First-principles data

a shorted capacitor of wurtzite Al0.67Sc0.33N (0001) between Mo(110) electrodes, 8 cation planes thick, ordered alloy with zigzag chains of the rarer cation, bcc Mo strained to fit the film, abrupt single-domain model, with 2/3 N added for each outermost cation at its top interface, polarized away from the top interface, planes counted from the interface that the polarization points away from | r2SCAN+rVV10 (remark: not checked against measurements; an electrode reconstructed) | density of states at the Fermi level in cation plane 1 0.022 per eV per cation | density of states at the Fermi level in cation plane 2 0.0026 per eV per cation | density of states at the Fermi level in cation plane 3 0.00029 per eV per cation | density of states at the Fermi level in cation plane 4 9.4e-05 per eV per cation | density of states at the Fermi level in cation plane 5 0.00026 per eV per cation | density of states at the Fermi level in cation plane 6 0.0013 per eV per cation
a shorted capacitor of polar (Pca21) Hf0.5Zr0.5O2 (001) between Mo(110) electrodes, 8 cation planes thick, ordered alloy, at -1% biaxial strain, bcc Mo strained to fit the film, abrupt single-domain model, polarization counted from cubic fluorite, planes counted from the interface that the polarization points away from | r2SCAN+rVV10 (remark: not checked against measurements) | density of states at the Fermi level in cation plane 1 0.076 per eV per cation | density of states at the Fermi level in cation plane 2 0.0049 per eV per cation | density of states at the Fermi level in cation plane 3 0.00022 per eV per cation | density of states at the Fermi level in cation plane 4 1.6e-05 per eV per cation | density of states at the Fermi level in cation plane 5 3.4e-05 per eV per cation | density of states at the Fermi level in cation plane 6 0.00046 per eV per cation
a shorted capacitor of tetragonal (P4mm) BaTiO3 (001) between Rh(001) electrodes, 16 cation planes thick, ending in TiO2 below and BaO above, fcc Rh strained to fit the film, abrupt single-domain model, polarized toward the top interface, reached by spontaneous reversal from the opposite polarity, planes counted from the interface that the polarization points away from | r2SCAN+rVV10 (remark: not checked against measurements) | density of states at the Fermi level in cation plane 1 0.16 per eV per cation | density of states at the Fermi level in cation plane 2 0.0065 per eV per cation | density of states at the Fermi level in cation plane 3 0.0069 per eV per cation | density of states at the Fermi level in cation plane 4 0.00017 per eV per cation | density of states at the Fermi level in cation plane 5 0.00029 per eV per cation | density of states at the Fermi level in cation plane 6 4.8e-06 per eV per cation
wurtzite-phase Al0.67Sc0.33N (0001) layer between two grounded Rh-terminated RhAl (001) contacts, 8 cation planes thick, ordered alloy with zigzag chains of the rarer cation, CsCl-type RhAl strained to fit the film, abrupt single-domain model, planes counted from the interface that the polarization points away from | r2SCAN+rVV10 (remark: not checked against measurements; the electrode is strained by up to 5.3%) | density of states at the Fermi level in cation plane 1 0.033 per eV per cation | density of states at the Fermi level in cation plane 2 0.0046 per eV per cation | density of states at the Fermi level in cation plane 3 0.00055 per eV per cation | density of states at the Fermi level in cation plane 4 0.00016 per eV per cation | density of states at the Fermi level in cation plane 5 0.00049 per eV per cation | density of states at the Fermi level in cation plane 6 0.0028 per eV per cation
MFM capacitor at 0 V (ferroelectric: tetragonal P4mm PbTiO3 (001), both electrodes: Pt (001)), 16 cation planes thick, ending in TiO2 below and PbO above, fcc Pt strained to fit the film, abrupt single-domain model, polarized away from the top interface, planes counted from the interface that the polarization points away from | r2SCAN+rVV10 (remark: not checked against measurements) | density of states at the Fermi level in cation plane 1 0.13 per eV per cation | density of states at the Fermi level in cation plane 2 0.032 per eV per cation | density of states at the Fermi level in cation plane 3 0.0060 per eV per cation | density of states at the Fermi level in cation plane 4 0.0014 per eV per cation | density of states at the Fermi level in cation plane 5 0.00026 per eV per cation | density of states at the Fermi level in cation plane 6 7.1e-05 per eV per cation
(001)-oriented polar orthorhombic Hf0.5Zr0.5O2 (space group Pca2_1) between short-circuited titanium-terminated TiN(111) electrodes, 8 cation planes thick, ordered alloy, rock-salt TiN strained to fit the film, abrupt single-domain model, polarization counted from cubic fluorite, polarized from bottom to top, with one O vacancy between cation planes 1 and 2 from the bottom, on a site that is fourfold in the bulk, one per 79 Å², neutral cell, planes counted from the interface that the polarization points away from | r2SCAN+rVV10 (remark: not checked against measurements; the film became distorted at an interface) | density of states at the Fermi level in cation plane 1 0.23 per eV per cation | density of states at the Fermi level in cation plane 2 0.022 per eV per cation | density of states at the Fermi level in cation plane 3 0.0027 per eV per cation | density of states at the Fermi level in cation plane 4 0.00041 per eV per cation | density of states at the Fermi level in cation plane 5 0.0013 per eV per cation | density of states at the Fermi level in cation plane 6 0.016 per eV per cation
a shorted capacitor of wurtzite AlN (0001) between Ru(0001) electrodes, 10 cation planes thick, hcp Ru strained to fit the film, abrupt single-domain model, planes counted from the interface that the polarization points away from | r2SCAN+rVV10 (remark: not checked against measurements) | density of states at the Fermi level in cation plane 1 0.0062 per eV per cation | density of states at the Fermi level in cation plane 2 0.00058 per eV per cation | density of states at the Fermi level in cation plane 3 5.7e-05 per eV per cation | density of states at the Fermi level in cation plane 4 6.3e-06 per eV per cation | density of states at the Fermi level in cation plane 5 1.2e-06 per eV per cation | density of states at the Fermi level in cation plane 6 5.9e-06 per eV per cation
wurtzite-phase Al0.67Sc0.33N (0001) layer between two grounded Re (0001) contacts, 8 cation planes thick, ordered alloy with zigzag chains of the rarer cation, hcp Re strained to fit the film, abrupt single-domain model, planes counted from the interface that the polarization points away from | r2SCAN+rVV10 (remark: not checked against measurements) | density of states at the Fermi level in cation plane 1 0.029 per eV per cation | density of states at the Fermi level in cation plane 2 0.0033 per eV per cation | density of states at the Fermi level in cation plane 3 0.00037 per eV per cation | density of states at the Fermi level in cation plane 4 0.00011 per eV per cation | density of states at the Fermi level in cation plane 5 0.00032 per eV per cation | density of states at the Fermi level in cation plane 6 0.0019 per eV per cation
MFM capacitor at 0 V (ferroelectric: tetragonal P4mm KNbO3 (001), both electrodes: Ag (001)), 17 cation planes thick, ending in KO, fcc Ag strained to fit the film, abrupt single-domain model, planes counted from the interface that the polarization points away from | r2SCAN+rVV10 (remark: not checked against measurements) | density of states at the Fermi level in cation plane 1 0.0050 per eV per cation | density of states at the Fermi level in cation plane 2 0.0085 per eV per cation | density of states at the Fermi level in cation plane 3 0.0012 per eV per cation | density of states at the Fermi level in cation plane 4 0.0015 per eV per cation | density of states at the Fermi level in cation plane 5 0.00064 per eV per cation | density of states at the Fermi level in cation plane 6 0.00031 per eV per cation